formula; symmetry; case; functional; result
ordered Sn0.5Ge0.5Te; Cm; -; HSE06@PBE; calculated smallest direct gap 0.737 eV
Zr5AgSb3; P63/mcm; Hf substituting for Zr (14-fold site), 10% Hf; PBEsol; density of states within about 0.4 eV of the Fermi level 0.655 states/eV per atom
TaNbO5; C2/m; -; r2SCAN; mean distance from Ta to its 6 nearest neighbours 1.989 Å
TaSe2; P63/mmc; -; LDA; density of states at the Fermi level 0.924 states/eV per atom